- clean C54-TiSi2(001), reaction Hf(NMe2)4 → C8H23HfN4* + H* (by C-H scission; Hf(NMe2)4 = tetrakis(dimethylamido)hafnium) at a full inhibitor layer of aniline (bound by aniline → C6H6N* + H*; 4.5 per nm²), less one molecule per cell,, 1.57 nm² surface unit cell: rev-vdW-DF2//r2SCAN+rVV10 (remark: not checked against measurements; other bonds change too; the inhibitors move aside, over an unknown barrier; the slab has a lower form) transition-state energy (relative to the separated reactants) 1.24 eV, activation barrier (from the adsorbed state) 2.03 eV, shift of the transition-state energy by the inhibitor (inhibited less uninhibited surface, each at its best site) 3.49 eV, reaction energy (from the separated reactants to the adsorbed products) 0.66 eV
- two-atom system of uncharged Fe and Os in free space, lowest electronic state identified: scalar-relativistic r2SCAN energy of the next electron configuration found above the lowest (0.8 Å apart) 0.91 eV, energy of the next electron configuration found above the lowest (0.9 Å apart) 0.71 eV, energy of the next electron configuration found above the lowest (1 Å apart) 0.36 eV, energy of the next electron configuration found above the lowest (1.1 Å apart) 0.04 eV, energy of the next electron configuration found above the lowest (1.2 Å apart) 0.34 eV, energy of the next electron configuration found above the lowest (1.3 Å apart) 0.54 eV
- Si3H8 adsorbed on Si-terminated NiSi2(111): rev-vdW-DF2 Si-H bond length within the adsorbate 1.50 Å, Si-Si bond length within the adsorbate 2.35 Å
- gas-phase dissociative electron attachment e⁻ + C6H5F → C6H4F⁻ (SMILES Fc1[c]cccc1) + H, parent molecule: fluorobenzene: PBE0-D3(BJ)//ωB97X-D3(BJ) (remark: not checked against measurements) thermochemical threshold energy at 0 K 3.21 eV
- surface reaction NH3* + F* ⟶ NH2* + HF* on the Rh(111) slab: optB88-vdW//rev-vdW-DF2 (remark: the same calculation in rev-vdW-DF2 missed its lab check; a lower minimum lies just before the saddle) activation barrier from the separately adsorbed reactants 0.71 eV
- O vacancy near the interface between amorphous HfO2 and monolayer WSe2, HfO2 on top, 3-coordinated site (all Hf) in amorphous HfO2, 4.2 Å away from interface 2: HSE06+D3(BJ) (remark: one site in one model; a nearby site is lower; a lower state of another sort isn't counted; not converged with the cell's size; a lower structure may be missing; this method missed its lab check; includes rebonding) mass-weighted displacement ΔQ between the charge states (+2/0) 23.7 amu^½ Å
- α-cristobalite SiO2(101) with 4.9 Q³ silanols/nm², C atom (in a molecule with no bond to the surface; bonded to 3 H and C; one of 4 alike) of intact adsorbed Si(OEt)4, θ = 0.61 nm⁻²: PBEsol ΔSCF on r2SCAN+rVV10 geometries (remark: its lab check passed, but had no case like this) core-level C 1s binding energy (from the vacuum level of the adsorbate-free surface, calibrated to one measured line) 290.61 eV
- intermediate in the gas-phase ligand-exchange reaction ZrCl4 + AlH3 → ZrHCl3 + AlH2Cl, singlet state, old and new bonds both present: ωB97X-D3(BJ) Zr-Cl distance (bond that the reaction breaks) 2.70 Å, Zr-Cl Mayer bond order (bond that the reaction breaks) 0.38, Al-H distance (bond that the reaction breaks) 1.66 Å, Al-H Mayer bond order (bond that the reaction breaks) 0.60, Zr-H distance (bond that the reaction forms) 2.11 Å, Zr-H Mayer bond order (bond that the reaction forms) 0.34